First-principles data

According to DFT (PBEsol), the band of the Si-H stretch of SiH bonded to three Si (one mode per cell) at the reacting site after the step Si-H* + SiMe3Cl → Si-SiMe3* + HCl on dimerized Si(100) slab (2×1 reconstruction, one terminal H per dimer atom) (1.2 nm² cell) (remark: not checked against measurements; the product may have lower forms; rough, from few k-points) has an IR band intensity per simulation cell (sum over both field directions parallel to the surface) of 23 km/mol.
At the r2SCAN+rVV10 level, the band of the C-C stretch of CH3 bonded to C (mixed with the rock of CH3 bonded to C; 2 modes per cell) at the reacting site after the step O-H* + Mo(NtBu)2(NMe2)2 → O-Mo(NtBu)2(NMe2)* + HNMe2 on low-cristobalite SiO2(101) (single-silanol coverage: 4.9 nm⁻²) (1.6 nm² cell) (remark: not checked against measurements; the product may have lower forms) shows an infrared intensity I_⊥ (per cell, field perpendicular to the surface plane) of 0.7 km/mol.